Formula, Symmetry, Case, Functional, Substitution energy [eV]
HfCo4As2, P42/mnm, "Ga substituting for As, 1 in 8", DFT-r2SCAN, 0.53